Computed values

Compound	Symmetry	Case	experiment	Theory	Remark	Result
bct Sn	I4/mmm	-	-	r2SCAN	-	elastic constant C44 19.43 GPa
TaV4N5	P-6m2	-	-	PET-OMat-S (machine-learned potential)	-	elastic constant C44 208.0 GPa
B1 VC	-	-	Poisson's ratio 0.22 (cubic)	PBE	-	elastic constant C44 188.6 GPa; Poisson's ratio (Hill average) 0.219; longitudinal speed of sound in a polycrystal 10.05 km/s; transverse speed of sound in a polycrystal 6.030 km/s; elastic Debye temperature 956.1 K
B1 Ga2 In1 Sb4	No. 156	-	-	PET-OMat-S (machine-learned potential)	-	elastic constant C44 5.50 GPa
ZrHfSiN	R3m	-	-	PET-MAD-S 1.6 (machine-learned potential)	-	elastic constant C44 88.30 GPa; Poisson's ratio (Hill average) 0.277; longitudinal speed of sound in a polycrystal 5.731 km/s; transverse speed of sound in a polycrystal 3.185 km/s; elastic Debye temperature 425.4 K
ordered AlTe0.5Se0.375S0.125	No. 156	-	-	PET-OMat-S+D3(BJ) (machine-learned potential)	-	elastic constant C44 8.40 GPa; Poisson's ratio (Hill average) 0.248
Bi1 Fe1 O6 Sr2	No. 225	-	-	r2SCAN	not the ground state	elastic constant C44 78.10 GPa; largest spin moment on one atom 3.850 μB; Poisson's ratio (Hill average) 0.276; longitudinal speed of sound in a polycrystal 6.154 km/s; transverse speed of sound in a polycrystal 3.424 km/s; elastic Debye temperature 478.7 K
Mo1 N2 Ti1	No. 123	-	-	PET-OMAD-S (machine-learned potential)	-	elastic constant C44 78.14 GPa; Poisson's ratio (Hill average) 0.326; longitudinal speed of sound in a polycrystal 7.842 km/s; transverse speed of sound in a polycrystal 3.986 km/s; elastic Debye temperature 626.5 K
RuIrNi	I4mm	-	-	PET-OMat-S (machine-learned potential)	-	elastic constant C44 182.4 GPa; Poisson's ratio (Hill average) 0.264; longitudinal speed of sound in a polycrystal 5.580 km/s; transverse speed of sound in a polycrystal 3.162 km/s; elastic Debye temperature 443.6 K
rock-salt LuS	No. 225	-	-	PBE+D3	-	elastic constant C44 20.43 GPa
Nb1 P1	No. 225	-	-	r2SCAN	-	elastic constant C44 53.19 GPa; Poisson's ratio (Hill average) 0.285; longitudinal speed of sound in a polycrystal 6.838 km/s; transverse speed of sound in a polycrystal 3.749 km/s; elastic Debye temperature 491.3 K
Hf1 N2 W1	No. 174	-	-	PET-OMat-S (machine-learned potential)	-	elastic constant C44 163.8 GPa; Poisson's ratio (Hill average) 0.281; longitudinal speed of sound in a polycrystal 5.895 km/s; transverse speed of sound in a polycrystal 3.256 km/s; elastic Debye temperature 475.9 K
Ni6 S2 Si1	No. 107	-	-	PET-OMat-S (machine-learned potential)	-	elastic constant C44 68.40 GPa; Poisson's ratio (Hill average) 0.320; longitudinal speed of sound in a polycrystal 5.857 km/s; transverse speed of sound in a polycrystal 3.015 km/s; elastic Debye temperature 437.0 K
Pb1 S2 Sn1	No. 123	at the lattice parameters of PbSnSe2	-	PBE	-	elastic constant C44 20.77 GPa; Poisson's ratio (Hill average) 0.203; longitudinal speed of sound in a polycrystal 3.440 km/s; transverse speed of sound in a polycrystal 2.099 km/s; elastic Debye temperature 225.1 K
Al1 As3 In2	No. 164	-	-	PET-OMat-S (machine-learned potential)	-	elastic constant C44 25.64 GPa; Poisson's ratio (Hill average) 0.348; longitudinal speed of sound in a polycrystal 3.869 km/s; transverse speed of sound in a polycrystal 1.870 km/s; elastic Debye temperature 223.2 K
Ba2 O6 Pb1 Zr1	No. 123	-	-	MACE-MPA-0 (machine-learned potential)	-	elastic constant C44 60.07 GPa; Poisson's ratio (Hill average) 0.272; longitudinal speed of sound in a polycrystal 5.536 km/s; transverse speed of sound in a polycrystal 3.100 km/s; elastic Debye temperature 408.4 K
ordered HgSe0.75Te0.25	No. 156	-	-	Stillinger-Weber (force field)	-	elastic constant C44 15.67 GPa; Poisson's ratio (Hill average) 0.343; longitudinal speed of sound in a polycrystal 2.929 km/s; transverse speed of sound in a polycrystal 1.431 km/s; elastic Debye temperature 154.9 K
C1 F1 La1 Pr1	No. 160	-	-	SevenNet-l3i5 (machine-learned potential)	-	elastic constant C44 10.47 GPa
Al2 O6 Sr1 Ti1	No. 123	-	-	MACE-MPA-0 (machine-learned potential)	-	elastic constant C44 89.60 GPa; Poisson's ratio (Hill average) 0.261; longitudinal speed of sound in a polycrystal 8.311 km/s; transverse speed of sound in a polycrystal 4.723 km/s; elastic Debye temperature 722.5 K
ZrN	Fm-3m	on the lattice of TiN	unstrained ZrN (B1, Fm-3m): Debye temperature 515 K (calorimetric, computed per mole of metal atoms, not per mole of all atoms, low-temperature specific heat)	PBE	-	elastic constant C44 124.5 GPa; Poisson's ratio (Hill average) 0.329; longitudinal speed of sound in a polycrystal 10.20 km/s; transverse speed of sound in a polycrystal 5.151 km/s; elastic Debye temperature 808.8 K
Al1 Fe2 La1 O6	No. 146	-	-	PET-OMat-S (machine-learned potential)	-	elastic constant C44 53.22 GPa; Poisson's ratio (Hill average) 0.314; longitudinal speed of sound in a polycrystal 6.708 km/s; transverse speed of sound in a polycrystal 3.495 km/s; elastic Debye temperature 516.5 K
Co1 Ru1 Si6 Ti1	No. 107	-	-	PET-OMat-S (machine-learned potential)	-	elastic constant C44 108.6 GPa
Al1 Li1 Pt1 Sn1	No. 216	-	-	PBEsol	-	elastic constant C44 33.32 GPa; Poisson's ratio (Hill average) 0.406; longitudinal speed of sound in a polycrystal 3.916 km/s; transverse speed of sound in a polycrystal 1.558 km/s; elastic Debye temperature 208.6 K
C1 Si7	No. 115	-	-	PET-OMat-S (machine-learned potential)	-	elastic constant C44 79.04 GPa; Poisson's ratio (Hill average) 0.234; Vickers hardness (empirical estimate) 9.840 GPa; longitudinal speed of sound in a polycrystal 8.731 km/s; transverse speed of sound in a polycrystal 5.141 km/s; elastic Debye temperature 652.6 K
Ag4 Na1 Sb2	No. 166	-	-	PET-OMat-S (machine-learned potential)	-	elastic constant C44 5.36 GPa
Si1 Sn5	No. 164	-	-	GFN1-xTB (tight binding)	-	elastic constant C44 17.34 GPa; Poisson's ratio (Hill average) 0.377; Vickers hardness (empirical estimate) 2.350 GPa; longitudinal speed of sound in a polycrystal 3.822 km/s; transverse speed of sound in a polycrystal 1.699 km/s; elastic Debye temperature 180.0 K
Au1 Bi1 Cu1	No. 129	-	-	PET-OMat-S (machine-learned potential)	doubtful: it relaxed to a cell whose proportions differ from the given one's by over 8%	elastic constant C44 22.51 GPa
ordered Ge0.5Sn2.5N4	No. 82	-	-	PET-OMat-S (machine-learned potential)	-	elastic constant C44 75.82 GPa; Poisson's ratio (Hill average) 0.286; Vickers hardness (empirical estimate) 6.774 GPa
Al2 Ga1 In3 N6	No. 157	-	-	PET-OMat-S (machine-learned potential)	-	elastic constant C44 67.15 GPa; Poisson's ratio (Hill average) 0.270; Vickers hardness (empirical estimate) 11.79 GPa; longitudinal speed of sound in a polycrystal 6.608 km/s; transverse speed of sound in a polycrystal 3.709 km/s; elastic Debye temperature 516.5 K
In3 P2 Sb1	No. 156	-	-	PBEsol	-	elastic constant C44 22.81 GPa
MgLiSn	F-43m	-	-	PBEsol	-	elastic constant C44 15.45 GPa; Poisson's ratio (Hill average) 0.330; longitudinal speed of sound in a polycrystal 3.787 km/s; transverse speed of sound in a polycrystal 1.906 km/s; elastic Debye temperature 229.2 K
Ge1 Li3	No. 225	-	-	r2SCAN+D3(BJ)	-	elastic constant C44 49.09 GPa; Poisson's ratio (Hill average) 0.200